First-principles data

When K4CrS4 [P42/nmc] is calculated with r2SCAN+rVV10, the mean atoms-in-molecules (AIM) charge on K is 0.81 e, the mean atoms-in-molecules (AIM) charge on Cr is 1.37 e and the mean atoms-in-molecules (AIM) charge on S is -1.15 e.
When monoclinic Li<sub>2</sub>MnTiSe<sub>4</sub> [P2/m, no. 10] is calculated with r2SCAN meta-GGA, the mean atoms-in-molecules (AIM) charge on Li is 0.90 e, the mean atoms-in-molecules (AIM) charge on Mn is 1.20 e, the mean atoms-in-molecules (AIM) charge on Ti is 1.74 e and the mean atoms-in-molecules (AIM) charge on Se is -1.19 e.
We ran r2SCAN+rVV10 on rhombohedral TlCeTe<sub>2</sub> [R-3m, no. 166] and found that its mean atoms-in-molecules (AIM) charge on Tl is 0.49 e, its mean atoms-in-molecules (AIM) charge on Ce is 1.69 e and its mean atoms-in-molecules (AIM) charge on Te is -1.09 e.
When rhombohedral La<sub>11</sub>Ru<sub>3</sub>C<sub>18</sub> [R-3, no. 148] is calculated with r2SCAN meta-GGA, the mean atoms-in-molecules (AIM) charge on La is 1.65 e, the mean atoms-in-molecules (AIM) charge on Ru is -0.17 e and the mean atoms-in-molecules (AIM) charge on C is -0.98 e.